Calculated properties

RPBE predicts that the C interstitial in the (131) twin boundary of TiSi₂ with the C54 structure (one solute per 0.73 nm² of boundary, lattice parameters ordered a < b < c) (remark: not checked against measurements) has a lowest segregation energy relative to an interstitial site in bulk TiSi₂ (negative = favored) of -1.25 eV.
r²SCAN gives interstitial N at the coincidence interface of C54 TiSi2(001) with Ru(0001) (1 solute atom per 0.79 nm², 1:3 surface cell match, 29.9° rotation, Ru strained by 2% and 1.4%, a < b < c setting) (remark: not checked against measurements; an idealized interface, with no sites tried inside the Ru) a lowest segregation energy relative to an interstitial site in bulk TiSi₂ (negative = favored) of -0.33 eV.
PBEsol gives interstitial O at the coincidence interface of C54 TiSi2(001) with Si-terminated 3C-SiC(111) (area per solute 0.59 nm², commensurate at 3:7 surface cells, twist angle of 10.7°, in-plane strains of 1.6% and 1% in SiC, lattice axes labelled a < b < c) (remark: not checked against measurements; an idealized interface, with no sites tried inside the SiC) a lowest segregation energy relative to an interstitial site in bulk TiSi₂ (negative = favored) of -2.20 eV.
PBEsol gives an interstitial B atom at the TiN(111)/C54-TiSi₂(001) coincidence interface with Ti termination on the TiN side (area per solute 1.38 nm², commensurate at 7:19 surface cells, twist angle of 4.2°, in-plane strains of -3.1% and -3.6% in TiN, lattice axes labelled a < b < c) (remark: not checked against measurements; an idealized interface, with no sites tried inside the TiN; the host has moments that may be an artifact; the interface was relaxed in a higher electronic state) a lowest segregation energy relative to an interstitial site in bulk TiSi₂ (negative = favored) of -1.16 eV.
r²SCAN+rVV10 gives interstitial B at the coincidence interface of C54 TiSi2(001) with two sheets of graphene (one solute atom per 0.59 nm², matched at 1:4 surface cells, rotated by 0.1°, graphene strained by -2.8% and -3.4%, with a the shortest axis and c the longest) (remark: not checked against measurements; an idealized interface, with no sites tried inside the graphene) a lowest segregation energy relative to an interstitial site in bulk TiSi₂ (negative = favored) of 0.03 eV.